Computed values

MnAlF7 [C222_1, orthorhombic] was studied in r²SCAN+U (remark: the magnetic order is undecided), where its largest atom-resolved magnetic moment equals 2.36 Bohr magnetons, its magnetisation μ_0M equals 0.36 T and its energy of the lowest non-ferromagnetic order relative to the ferromagnetic state equals 0.0 meV per magnetic atom.
FeSnSe3 [P2_1/m, monoclinic] was studied in r²SCAN+rVV10, where its largest atom-resolved magnetic moment equals 3.24 Bohr magnetons, its magnetisation μ_0M equals 0.00 T, its absolute spin polarisation at the Fermi level equals 0.00 % and its energy of the lowest non-ferromagnetic order relative to the ferromagnetic state equals -111 meV per magnetic atom.
Within r²SCAN, Ta3Co5B2 [P4/mbm] is found to have a largest atom-resolved magnetic moment of 1.23 Bohr magnetons, a magnetisation μ_0M of 0.00 T, an absolute spin polarisation at the Fermi level of 0.00 % and an energy of the lowest non-ferromagnetic order relative to the ferromagnetic state of -6 meV per magnetic atom.
CaMoO3 [Cmcm, orthorhombic] was studied in r²SCAN+U, where its largest atom-resolved magnetic moment equals 0.96 Bohr magnetons, its magnetisation μ_0M equals 0.00 T and its energy of the lowest non-ferromagnetic order relative to the ferromagnetic state equals -45 meV per magnetic atom.
Mn2Al9 [P2_1/c, monoclinic] was studied in r²SCAN, where its largest atom-resolved magnetic moment equals 2.13 Bohr magnetons, its magnetisation μ_0M equals 0.00 T, its absolute spin polarisation at the Fermi level equals 0.00 % and its energy of the lowest non-ferromagnetic order relative to the ferromagnetic state equals -63 meV per magnetic atom.
Within r²SCAN, Al2RuO5 [P-3m1] (remark: the magnetic order is undecided) is found to have a largest atom-resolved magnetic moment of 1.22 Bohr magnetons, a magnetisation μ_0M of 0.00 T, an absolute spin polarisation at the Fermi level of 0.00 % and an energy of the lowest non-ferromagnetic order relative to the ferromagnetic state of 0.0 meV per magnetic atom.
Mn4Co4BeAl5 [Cmmm, orthorhombic] was studied in r²SCAN (remark: the magnetic order is undecided), where its largest atom-resolved magnetic moment equals 3.64 Bohr magnetons, its magnetisation μ_0M equals 0.12 T, its absolute spin polarisation at the Fermi level equals 9 % and its energy of the lowest non-ferromagnetic order relative to the ferromagnetic state equals -38.7 meV per magnetic atom.
FeGeS2 [Pnma, orthorhombic] was studied in r²SCAN+rVV10, where its largest atom-resolved magnetic moment equals 3.09 Bohr magnetons, its magnetisation μ_0M equals 0.00 T and its energy of the lowest non-ferromagnetic order relative to the ferromagnetic state equals -126 meV per magnetic atom.
Within r²SCAN, MgVBe2 [Pmm2, orthorhombic] is found to have a largest atom-resolved magnetic moment of 1.92 Bohr magnetons, a magnetisation μ_0M of 0.00 T and an absolute spin polarisation at the Fermi level of 0.00 %.
CuMnSiO4 [Pnma, orthorhombic] was studied in r²SCAN+U (remark: the magnetic order is undecided), where its largest atom-resolved magnetic moment equals 4.11 Bohr magnetons, its magnetisation μ_0M equals 0.59 T, its absolute spin polarisation at the Fermi level equals 100 % and its energy of the lowest non-ferromagnetic order relative to the ferromagnetic state equals -27 meV per magnetic atom.
MnVO4 [Imma, orthorhombic] was studied in r²SCAN+U, where its largest atom-resolved magnetic moment equals 3.28 Bohr magnetons, its magnetisation μ_0M equals 0.00 T and its energy of the lowest non-ferromagnetic order relative to the ferromagnetic state equals -36 meV per magnetic atom.
Within r²SCAN, Nd2Fe3CoSi4 [P4/nmm, tetragonal] (remark: 4f moments left out; the magnetic order is undecided) is found to have a largest atom-resolved magnetic moment of 2.67 Bohr magnetons, a magnetisation μ_0M of 0.56 T, an absolute spin polarisation at the Fermi level of 12 % and an energy of the lowest non-ferromagnetic order relative to the ferromagnetic state of 1 meV per magnetic atom.
AgCu2PO4 [P-1, triclinic] was studied in r²SCAN+rVV10 (remark: the magnetic order is undecided), where its largest atom-resolved magnetic moment equals 0.70 Bohr magnetons, its magnetisation μ_0M equals 0.00 T, its absolute spin polarisation at the Fermi level equals 0.00 % and its energy of the lowest non-ferromagnetic order relative to the ferromagnetic state equals -11 meV per magnetic atom.
Within r²SCAN, LaCr3 [C2/m, monoclinic] is found to have a largest atom-resolved magnetic moment of 3.66 Bohr magnetons, a magnetisation μ_0M of 0.00 T, an absolute spin polarisation at the Fermi level of 0.00 % and an energy of the lowest non-ferromagnetic order relative to the ferromagnetic state of -588 meV per magnetic atom.
Within r²SCAN+U, Sr2NiRhO6 [Fm-3m, cubic] is found to have a largest atom-resolved magnetic moment of 1.70 Bohr magnetons, a magnetisation μ_0M of 0.00 T and an energy of the lowest non-ferromagnetic order relative to the ferromagnetic state of -3 meV per magnetic atom.
ZnRuF7 [C2221] was studied in r²SCAN+rVV10, where its largest atom-resolved magnetic moment equals 1.54 Bohr magnetons, its magnetisation μ_0M equals 0.00 T and its energy of the lowest non-ferromagnetic order relative to the ferromagnetic state equals -3 meV per magnetic atom.
Within r²SCAN, Ba2FeCoZn2As4 [P-4m2] (remark: the magnetic order is undecided) is found to have a largest atom-resolved magnetic moment of 3.00 Bohr magnetons, a magnetisation μ_0M of 0.11 T and an absolute spin polarisation at the Fermi level of 3 %.
Within r²SCAN, Sr7Sc2Hf4V2As2O17 [I4/mmm, tetragonal] is found to have a largest atom-resolved magnetic moment of 1.71 Bohr magnetons, a magnetisation μ_0M of 0.00 T and an energy of the lowest non-ferromagnetic order relative to the ferromagnetic state of -125 meV per magnetic atom.
Within r²SCAN+rVV10, K8LiV4Mn3H24 [Pm-3m, cubic] is found to have a largest atom-resolved magnetic moment of 3.44 Bohr magnetons, a magnetisation μ_0M of 0.49 T, an absolute spin polarisation at the Fermi level of 100 % and an energy of the lowest non-ferromagnetic order relative to the ferromagnetic state of -34 meV per magnetic atom.
Ca2Mg3CdNiS7 [R3m, rhombohedral] was studied in HSE (remark: the magnetic order is undecided), where its largest atom-resolved magnetic moment equals 1.61 Bohr magnetons, its magnetisation μ_0M equals 0.09 T and its energy of the lowest non-ferromagnetic order relative to the ferromagnetic state equals 0.0 meV per magnetic atom.
RuNbO5 [P-1, triclinic] was studied in r²SCAN+rVV10, where its largest atom-resolved magnetic moment equals 1.06 Bohr magnetons, its magnetisation μ_0M equals 0.00 T and its energy of the lowest non-ferromagnetic order relative to the ferromagnetic state equals -166 meV per magnetic atom.
Within r²SCAN, MgFe2ZnGe2 [P4/nmm, tetragonal] is found to have a largest atom-resolved magnetic moment of 2.64 Bohr magnetons, a magnetisation μ_0M of 0.62 T, an absolute spin polarisation at the Fermi level of 5 % and an energy of the lowest non-ferromagnetic order relative to the ferromagnetic state of 19 meV per magnetic atom.
Within r²SCAN, Ti5Si2O [Pnma] (remark: the magnetic order is undecided) is found to have a largest atom-resolved magnetic moment of 0.54 Bohr magnetons, a magnetisation μ_0M of 0.00 T, an absolute spin polarisation at the Fermi level of 0.00 % and an energy of the lowest non-ferromagnetic order relative to the ferromagnetic state of -3 meV per magnetic atom.
CsMnIrH6 [P6322] was studied in r²SCAN, where its largest atom-resolved magnetic moment equals 3.88 Bohr magnetons, its magnetisation μ_0M equals 0.00 T and its energy of the lowest non-ferromagnetic order relative to the ferromagnetic state equals -23 meV per magnetic atom.